Within r2SCAN+D4, a neutral missing oxygen atom (VO) (site 3 of 4) in CuZn2P2O8 (space group #2) (26-site supercell) is found to have a net spin moment of the cell of 2 μB and a largest spin moment on one atom of 0.696 μB.
Within PBEsol+DMFT, Fe8Co2Si (space group C2/m) is found to have a largest lasting moment of a d shell in the paramagnet of 2.177 μB and a largest instantaneous moment of a d shell of 2.539 μB.
The (001) facet of Ag8Al (space group #139) (d_slab = 4.1 Å) was studied in PET-MAD-S 1.6 (machine-learned potential), where its surface energy equals 1.0 J/m².
An iridium substitutional on chromium (IrCr) in rocksalt CrN (space group #225) (1 in every 16 substituted) was studied in DFT (r2SCAN) (remark: not the ground state), where its substitution energy equals 3.2 eV.
An arsenic substitutional on tellurium (AsTe) (site 1 of 6) in Sc2Te3 (space group #2) (1 in every 24 substituted) was studied in DFT (r2SCAN), where its lattice constant a equals 7.114 Å, its lattice constant b equals 7.147 Å, its lattice constant c equals 13.82 Å, its mean distance from the doped site to its 4 nearest neighbours equals 2.669 Å and its change in volume per atom equals -1.389 %.
CrPdPt3 (space group #8) was studied in DFT (r2SCAN), where its density of states within about 0.4 eV of the Fermi level equals 1.144 states/eV per atom, its spin polarisation near the Fermi level equals 36.39 %, its shear modulus (Hill average) equals 67.26 GPa, its Young's modulus (Hill average) equals 182.8 GPa, its largest spin moment on one atom equals 3.284 μB and its energy of mixing from CrPd4 and CrPt4 in the I4/m structure equals -16.44 meV/atom.
Within hybrid DFT (HSE06), the (100) facet of HfTa4Si3 (space group #140) (d_slab = 10.0 Å) is found to have a density of states within about 0.2 eV of the Fermi level of 0.542 states/eV per atom.
Within DFT (r2SCAN), a zirconium substitutional on titanium (ZrTi) in TiWAl6 (space group #12) (1 in every 6 substituted) is found to have a lattice constant a of 9.236 Å, a lattice constant b of 3.793 Å, a lattice constant c of 7.635 Å, a mean distance from the doped site to its 12 nearest neighbours of 2.823 Å and a change in volume per atom of 0.931 %.
Y substituting for Sr in Sr2GdNbO6 (space group P21/c) (12.5% Y) was studied in HISS, where its theoretical gap between filled and empty levels equals 0.226 eV, its net spin moment of the cell equals 29 μB and its largest spin moment on one atom equals 6.919 μB.
Within DFT (LDA), Nb4N5 (space group #87) is found to have a density of states within about 0.2 eV of the Fermi level of 0.216 states/eV per atom.
Within EAM (force field), Ta4W4Mo3 (space group C2/m) is found to have a volume of 17 Å³ per atom.
Within OFR2, the (001) surface of CaIrGaAl (space group C2/m) (14.2 Å film) is found to have a work function of 3.9 eV.
A cadmium substitutional on indium (CdIn) in antiperovskite La3InO (space group #221) (1 in every 8 substituted) was studied in hybrid DFT (HSE06), where its substitution energy equals 0.7 eV.
BaAg5Ga2 (space group #71) was studied in DFT-PBEsol, where its density of states within about 0.2 eV of the Fermi level equals 0.449 states/eV per atom, its shear modulus (Hill average) equals 20.87 GPa, its Young's modulus (Hill average) equals 57.02 GPa, its Poisson's ratio (Hill average) equals 0.366, its longitudinal speed of sound in a polycrystal equals 3.460 km/s and its transverse speed of sound in a polycrystal equals 1.591 km/s.
Within DFT (LDA), the (010) surface of MgCuInTe3 (space group Cm) (8.9 Å film) is found to have a theoretical band gap of 1.1 eV.
The (11-20) facet of Ru5Co2 (space group #166) (d_slab = 5.3 Å) was studied in DFT (r2SCAN), where its work function equals 4.5 eV.